Computed values

| compound | symmetry | case | functional | remark | ⁶⁹Ga isotropic hyperfine coupling [MHz] | ⁶⁹Ga anisotropic hyperfine parameter b (A∥ = a + 2b) [MHz] |
|---|---|---|---|---|---|---|
| gallium nitride (GaN) | - | F_N–V_Ga complex, charge 0, spin 1/2, about C1 symmetry, nucleus: Ga with 4 N at 1.94 to 1.95 Å, 4.74 Å from the atom with the most spin | DD-PBE0 on HSE06 geometries | rough, as it's sensitive to the k-mesh; the isotropic part lacks core polarization | 6.48 | 1.79 |
| InGaZnO4 | P2/m | Al on Ga's site next to a vacancy of Zn, Ga and Zn ordered in rows, charge -1, spin 1/2, about C1 symmetry, nucleus: Ga with 5 O at 1.87 to 2.15 Å, 1.9 Å from the atom with the most spin | DFT-HSE06 | this charge is never the stable one; the isotropic part lacks core polarization | -96.7 | -1.08 |
| beta-Ga2O3 | C2/m | F on O's site next to N on O's site, charge +1, spin 1/2, on the O site with 3 Ga at a mean 1.91 Å and the O site with 3 Ga at a mean 1.87 Å, about C1 symmetry, nucleus: Ga with 4 O at 1.83 to 1.89 Å, 3.41 Å from the atom with the most spin | DD-PBE0 on HSE06 geometries | the isotropic part lacks core polarization | -6.32 | 0.40 |